Computed values

With HSE06, we obtain for V_O + N near the interface of a-SiO2 on a-InGaZnO4 (0.3 Å into the amorphous SiO2 from interface 1) (remark: one site in one model; a nearby site is lower; a lower state of another sort isn't counted; the passivant doesn't stay bonded at the defect; includes a wider rearrangement of the stack; an unsure charge correction; its depth differs with its charge; not checked against measurements) a passivation reaction energy (negative if exothermic) exchanging atoms with N2 molecules (Fermi level at mid-gap of amorphous InGaZnO4) of -0.01 eV and a passivation reaction energy (negative if exothermic) from NH3, releasing 3/2 H2 (Fermi level at mid-gap of amorphous InGaZnO4) of 1.10 eV.

Calculations on an O-vacancy–N complex near the interface of non-crystalline Al2O3 on ZnO(11-20) (0.5 Å into the ZnO from interface 1) with HISS (remark: one site in one model; not checked against measurements) yield a passivation reaction energy (negative if exothermic) exchanging atoms with N2 molecules (Fermi level at mid-gap of ZnO) of 2.08 eV and a passivation reaction energy (negative if exothermic) from NH3, releasing 3/2 H2 (Fermi level at mid-gap of ZnO) of 3.31 eV.

With r2SCAN, we obtain for V_O + N near the interface of m-HfO2(001) on amorphous SiO2 (0.6 Å into the amorphous SiO2 from interface 1) (remark: one site in one model; not checked against measurements) a passivation reaction energy (negative if exothermic) exchanging atoms with N2 molecules (Fermi level at mid-gap of monoclinic HfO2) of 1.22 eV and a passivation reaction energy (negative if exothermic) from NH3, releasing 3/2 H2 (Fermi level at mid-gap of monoclinic HfO2) of 2.21 eV.